First-principles data

Task: estimate the HISS result for a Si dangling bond (backed by three Si, a centre of the Pb family) near the interface of Si₂N₂O layer on Si(001) (0.8 Å into the Si from interface 1, total charge +1, reaction: Si-H → bare Si + H in a nearby bond) (remark: one path at one site in one model; the same calculation in HSE06 missed its lab check).
Answer: energy of the transition state relative to the neutral passivated site alone and a hole at the valence edge of Si 2.19 eV and energy of the final state relative to the neutral passivated site alone and a hole at the valence edge of Si 1.21 eV